Crystal & Space group & Theory & Remark & Result \\
\hline
PbMg5S6 & P3m1 & HSE06 & - & calculated smallest direct gap 2.408 eV \\
Mg2SnHgSe4 & C2/m & PET-OMat-S+D3(BJ) (machine-learned potential) & - & volume per atom 22.6 A^3/atom \\
Ag2Ge4O9 & Pca2_1 & HSE06 & - & calculated smallest direct gap 2.190 eV \\
TaCu & R-3m & AM05 & doubtful: it includes the strain energy of another functional's geometry & energy relative to the CsCl-type phase 82.97 meV atom⁻¹ \\